Computed values

TiNb<sub>2</sub>Ge [Cmcm] was studied in r²SCAN, where its mean distance from Nb to its 11 nearest neighbours equals 2.859 Å.

NbMo<sub>3</sub>Co<sub>4</sub>Si<sub>4</sub> [Pm] was studied in r²SCAN, where its mean distance from Nb to its 11 nearest neighbours equals 2.706 Å and its mean distance from Mo to its 11 nearest neighbours equals 2.691 Å.